## 4H-ZnS, lead substitutional on zinc (Pb_Zn) (site 1 of 2), on 1 of 16 sublattice sites
HISS results
theoretical widest gap near the Fermi level: 2.381 eV
theoretical gap between filled and empty levels: 2.381 eV
observed: undoped ZnS (4H, P63mc): band gap 3.85 eV

## orthorhombic In4 Nb2 O16 P1 V1 (Imm2)
hybrid DFT (HSE06) results
energy of mixing from In2NbVO8 and In2NbPO8 in the Amm2 structure: 3.762 meV/atom

## orthorhombic Hg1 Se2 Zn1 (Pna21)
DFT (r2SCAN) results
volume: 25.9 Å³ per atom

## 1T-VSe2, cadmium substitutional on vanadium (Cd_V), on 1 of 9 sublattice sites
r2SCAN+D3(BJ) results
remark: doubtful
net spin moment of the cell: 7.834 μB